DFT results

r2SCAN run on HfRuSi (space group Ima2, no. 46), (231) face finished: surface formation energy = 2.21 J/m2
r2SCAN run on Fe₂Co (space group I4/mmm, no. 139), (105) face finished: surface formation energy = 2.79 J/m2
r2SCAN+rVV10 run on ordered Mg₀.₅Hg₀.₅F₂ (space group P2₁/c, no. 14) finished: average volume per atom = 12.3 Å^3/atom
DD-RSH-CAM with spin-orbit coupling run on BaBi₂O₄ (space group C2/m, no. 12) finished: calculated difference between the lowest direct and fundamental band gaps (E_dir − Eg) in DD-RSH-CAM = 0.08 eV